{"compound": "a-SiO2 (4.1 OH/nm²)", "system": "reaction O-H* + TaCl5 → O-TaCl4* + HCl at a full inhibitor layer of (dimethylamino)trimethylsilane (bound by SiMe3(NMe2) + H* → SiC3H9* + C2H7N; 2.8 per nm²), 1.45 nm² surface unit cell, gas-phase pressure of 10 Pa", "method": "transition-state theory on HSE06-D3(BJ)//r²SCAN+rVV10", "remark": "not checked against measurements; one patch of a glass that a learned potential made; the slab has a lower form; with estimated vibrations", "base-10 logarithm of the per-site net rate in s⁻¹ at 250 °C, assuming no competing reactions": -14.4, "base-10 logarithm of the per-site net rate in s⁻¹ at 400 °C, assuming no competing reactions": -10.9, "base-10 logarithm of the per-site net rate in s⁻¹ at 550 °C, assuming no competing reactions": -8.6}
{"compound": "a-HfO2 (6.7 OH/nm²)", "system": "reaction O-H* + HfCp2Cl2 → O-Hf(C5H5)2Cl* + HCl (HfCp2Cl2 = dichlorobis(cyclopentadienyl)hafnium) at a full inhibitor layer of acetic acid (bound by AcOH + OH* → C2H3O2* + H2O; 6.7 per nm²), less one molecule per cell,, 1.19 nm² surface unit cell, gas-phase pressure of 10 Pa", "method": "transition-state theory on ωB97M-V//r²SCAN+rVV10", "remark": "not checked against measurements; a lower path may exist; a surface atom is drawn up, over an unknown barrier; an unconfirmed saddle; one patch of a glass that a learned potential made; with estimated vibrations", "base-10 logarithm of the per-site net rate in s⁻¹ at 150 °C, assuming no competing reactions": -12.5, "base-10 logarithm of the per-site net rate in s⁻¹ at 250 °C, assuming no competing reactions": -10.2, "base-10 logarithm of the per-site net rate in s⁻¹ at 350 °C, assuming no competing reactions": -8.6}